| Formula | Space group | System | Method | Remark | Result |
|---|---|---|---|---|---|
| GeSb₂SeTe₃ | R3m | atomically thin sheet, 2-layer-thick film | rev-vdW-DF2 | doubtful | work function 4.30 eV |
| RuPdSi₄ | R-3m | (11-20) face, 4.0 Å slab | DFT (PBE) | doubtful: it includes the strain energy of another functional's geometry | surface energy 1.03 J/m² |
| GaAl5PAs5 | P3m1 | neutral P-on-Al antisite (site 2 of 5), 36-atom cell | DFT (PBE) | - | density of states within about 0.4 eV of the Fermi level 0.293 states/eV per atom |
| Ga₂AlInO₆ | R3 | - | SevenNet-0 (machine-learned potential) | - | bulk modulus 185 GPa |
| Pt2Mo-type VNi₂ | Immm | (001) face, 7.5 Å slab | r2SCAN meta-GGA | - | density of states within about 0.2 eV of the Fermi level 1.361 states/eV per atom |
| Au₂WS₄ | P-42m | - | PBE+D3(BJ) | doubtful | static permittivity 7.7 |
| PdTe2 | Pa-3 | neutral Pd vacancy, 24-atom cell, Te-rich | DFT-LDA | doubtful: it includes the strain energy of another functional's geometry | defect formation energy 0.50 eV |
| Ga₃AlO₆ | Cm | - | DFT (PBEsol) | - | lattice constant a 12.15 Å; lattice constant b 3.006 Å; lattice constant c 5.775 Å |